Simulation summary

Formula, Space group, Functional, Result
Zn₁₆AgHf₂, R3m, r²SCAN, ε2^inter(0.5 eV) 69; ε2^inter(0.75 eV) 52; ε2^inter(1 eV) 38; ε2^inter(1.25 eV) 30; ε2^inter(1.5 eV) 25; ε2^inter(2 eV) 27
AlGaNi₂Mg₄, P-6m2, r²SCAN, ε2^inter(0.5 eV) 28; ε2^inter(0.75 eV) 29; ε2^inter(1 eV) 15; ε2^inter(1.25 eV) 13; ε2^inter(1.5 eV) 25; ε2^inter(2 eV) 20
LuRuB4, Pbam, r²SCAN, ε2^inter(0.5 eV) 35; ε2^inter(0.75 eV) 25; ε2^inter(1 eV) 20; ε2^inter(1.25 eV) 18; ε2^inter(1.5 eV) 14; ε2^inter(2 eV) 14
LaAu5Ge2, Immm, r²SCAN, ε2^inter(3 eV) 13; ε2^inter(5 eV) 7.1
Bi₂SnTe, P4/nmm, r²SCAN+rVV10, ε2^inter(0.5 eV) 95; ε2^inter(0.75 eV) 59; ε2^inter(1 eV) 78; ε2^inter(1.25 eV) 56; ε2^inter(1.5 eV) 48; ε2^inter(2 eV) 24
PtNiY₂Si₄, Amm2, r²SCAN, ε2^inter(0.5 eV) 58; ε2^inter(0.75 eV) 36; ε2^inter(1 eV) 26; ε2^inter(1.25 eV) 19; ε2^inter(1.5 eV) 17; ε2^inter(2 eV) 16
Bi₄PdRh₃Ba₂, P-4m2, r²SCAN+rVV10, ε2^inter(3 eV) 7.3; ε2^inter(5 eV) 7.6
Sn₃IrNi₂Sc₃, P-62m, r²SCAN, ε2^inter(3 eV) 15; ε2^inter(5 eV) 9.0
ScZrMnNi3, R3m, r²SCAN, ε2^inter(3 eV) 17; ε2^inter(5 eV) 8.0
ZnSr₂Ge₂, C2/m, r²SCAN, ε2^inter(3 eV) 18; ε2^inter(5 eV) 5.3
Cu₉Ni₂Y₃, Immm, r²SCAN, ε2^inter(3 eV) 11; ε2^inter(5 eV) 5.4
Nb₂AgSe₂S₄, C2/m, r²SCAN+rVV10, ε2^inter(0.5 eV) 16; ε2^inter(0.75 eV) 11; ε2^inter(1 eV) 11; ε2^inter(1.25 eV) 8.3; ε2^inter(1.5 eV) 7.6; ε2^inter(2 eV) 10
rock salt ThAs, -, r²SCAN+rVV10, ε2^inter(0.5 eV) 18; ε2^inter(0.75 eV) 8.3; ε2^inter(1 eV) 4.0; ε2^inter(1.25 eV) 2.4; ε2^inter(1.5 eV) 2.4; ε2^inter(2 eV) 3.5
Ag₃PdTi₈, P4/mmm, r²SCAN, ε2^inter(0.5 eV) 44; ε2^inter(0.75 eV) 33; ε2^inter(1 eV) 32; ε2^inter(1.25 eV) 29; ε2^inter(1.5 eV) 35; ε2^inter(2 eV) 29
Sn₅La, Immm, r²SCAN, ε2^inter(3 eV) 16; ε2^inter(5 eV) 5.8
PuPaP₂, R-3m, r²SCAN, ε2^inter(0.5 eV) 27; ε2^inter(0.75 eV) 41; ε2^inter(1 eV) 28; ε2^inter(1.25 eV) 14; ε2^inter(1.5 eV) 13; ε2^inter(2 eV) 13